Calculations on CdZnTe2 in P-4m2 (+2% uniaxial strain along [110]) with DFT-HSE06 yield a lattice constant a of 4.506 Å, a lattice constant c of 6.343 Å, a density of 5.584 g/cm³, a mean distance to the nearest neighbour of 2.722 Å, a shortest distance from Cd to its first shell of neighbours of 2.827 Å and a longest distance from Cd to its first shell of neighbours of 2.827 Å.